Q: What does transition-state theory on rev-vdW-DF2//r²SCAN+rVV10 give for trichloro(cyclopentadienyl)hafnium adsorbed on a full inhibitor layer of aniline (bound by aniline → C6H6N* + ½ H2; 5.4 per nm²) on clean Cu(111) (at a gas pressure of 10 Pa, in a 1.48 nm² simulation cell) (remark: not checked against measurements; with estimated vibrations)?
A: The log10 of the equilibrium fractional coverage by the intact molecule, ignoring reactions (250 °C) is -10.7.

Task: estimate the ωB97X-D3(BJ) result for gaseous SiBr(NMe2)2⁻ (singlet, anion of: bromobis(dimethylamido)silicon).
Answer: Hirshfeld charge on the Si atom 0.04 e, Hirshfeld charge on the Br atom -0.45 e and Hirshfeld charge on each dimethylamido ligand -0.30 e